Simulation summary

r2SCAN gives Tl2Ni3Se4 in Fmmm (at 300 K) a frequency below which heat is carried in 100 nm grains (50%) of 83 cm-1 and a frequency below which heat is carried in 100 nm grains (90%) of 164 cm-1.
r2SCAN+U gives MgVO2 in Fd-3m (at 600 K) a frequency below which heat is carried in 100 nm grains (50%) of 148 cm-1 and a frequency below which heat is carried in 100 nm grains (90%) of 350 cm-1.
r2SCAN predicts that GaAl(BO3)2 in R-3 (at 600 K) has a frequency below which heat is carried in 100 nm grains (50%) of 156 cm-1 and a frequency below which heat is carried in 100 nm grains (90%) of 414 cm-1.
r2SCAN+U gives Ba3NiTa2O9 in P-3m1 (at 600 K) a frequency below which heat is carried in 100 nm grains (50%) of 85 cm-1 and a frequency below which heat is carried in 100 nm grains (90%) of 343 cm-1.
r2SCAN predicts that NaCa2IO6 in P21/c (at 600 K) has a frequency below which heat is carried in 100 nm grains (50%) of 67 cm-1 and a frequency below which heat is carried in 100 nm grains (90%) of 267 cm-1.
r2SCAN predicts that Ga2Al2GeO8 in C2/m (at 600 K) has a frequency below which heat is carried in 100 nm grains (50%) of 129 cm-1 and a frequency below which heat is carried in 100 nm grains (90%) of 314 cm-1.
r2SCAN+U predicts that Ba3CoSb2O9 in P63/mmc (at 300 K) has a frequency below which heat is carried in 100 nm grains (50%) of 81 cm-1 and a frequency below which heat is carried in 100 nm grains (90%) of 344 cm-1.
r2SCAN gives Lu15ScO24 in C2 (at 600 K) a frequency below which heat is carried in 100 nm grains (50%) of 57 cm-1 and a frequency below which heat is carried in 100 nm grains (90%) of 123 cm-1.
r2SCAN gives GeO2 in Pna21 (at 300 K) a frequency below which heat is carried in 100 nm grains (50%) of 76 cm-1 and a frequency below which heat is carried in 100 nm grains (90%) of 205 cm-1.
r2SCAN+rVV10 predicts that alpha-Hg2MoO4 in C2/c (at 300 K) has a frequency below which heat is carried in 100 nm grains (50%) of 39 cm-1 and a frequency below which heat is carried in 100 nm grains (90%) of 284 cm-1.
r2SCAN+rVV10 predicts that GePS in Pnna (at 300 K) has a frequency below which heat is carried in 100 nm grains (50%) of 64 cm-1 and a frequency below which heat is carried in 100 nm grains (90%) of 164 cm-1.
r2SCAN+rVV10 gives CdIn4P4Se in R3m (at 300 K) a frequency below which heat is carried in 100 nm grains (50%) of 66 cm-1 and a frequency below which heat is carried in 100 nm grains (90%) of 115 cm-1.
r2SCAN+rVV10 predicts that PdS2O6F2 in P-3 (at 300 K) has a frequency below which heat is carried in 100 nm grains (50%) of 46 cm-1 and a frequency below which heat is carried in 100 nm grains (90%) of 143 cm-1.
r2SCAN+rVV10 predicts that BaTb2S4 in Pnma (at 300 K) has a frequency below which heat is carried in 100 nm grains (50%) of 58 cm-1 and a frequency below which heat is carried in 100 nm grains (90%) of 111 cm-1.
r2SCAN+rVV10 predicts that ordered Ba0.8Sr0.2S in Immm (at 300 K) has a frequency below which heat is carried in 100 nm grains (50%) of 60 cm-1 and a frequency below which heat is carried in 100 nm grains (90%) of 115 cm-1.
r2SCAN predicts that YSc(AsO4)2 in I-4m2 (at 300 K) has a frequency below which heat is carried in 100 nm grains (50%) of 93 cm-1 and a frequency below which heat is carried in 100 nm grains (90%) of 242 cm-1.
r2SCAN+rVV10 predicts that YSbS3 in P21/m (at 300 K) has a frequency below which heat is carried in 100 nm grains (50%) of 66 cm-1 and a frequency below which heat is carried in 100 nm grains (90%) of 181 cm-1.
r2SCAN+rVV10 predicts that GeS in P21/m (at 600 K) has a frequency below which heat is carried in 100 nm grains (50%) of 59 cm-1 and a frequency below which heat is carried in 100 nm grains (90%) of 163 cm-1.
r2SCAN predicts that KGdPdO3 in C2/m (at 300 K) has a frequency below which heat is carried in 100 nm grains (50%) of 67 cm-1 and a frequency below which heat is carried in 100 nm grains (90%) of 332 cm-1.
r2SCAN gives Ca3VN3 in Cmcm (at 600 K) a frequency below which heat is carried in 100 nm grains (50%) of 108 cm-1 and a frequency below which heat is carried in 100 nm grains (90%) of 283 cm-1.
r2SCAN+rVV10 predicts that CaAl2Se4 in Cccm (at 600 K) has a frequency below which heat is carried in 100 nm grains (50%) of 60 cm-1 and a frequency below which heat is carried in 100 nm grains (90%) of 339 cm-1.
r2SCAN+U predicts that MnSnGeO6 in P42nm (at 300 K) has a frequency below which heat is carried in 100 nm grains (50%) of 129 cm-1 and a frequency below which heat is carried in 100 nm grains (90%) of 275 cm-1.
r2SCAN+U predicts that brownmillerite-type Ca2MnGaO5 in Pnma (at 600 K) has a frequency below which heat is carried in 100 nm grains (50%) of 81 cm-1 and a frequency below which heat is carried in 100 nm grains (90%) of 402 cm-1.
r2SCAN predicts that Mg2GaTaN4 in Pmn21 (at 600 K) has a frequency below which heat is carried in 100 nm grains (50%) of 98 cm-1 and a frequency below which heat is carried in 100 nm grains (90%) of 261 cm-1.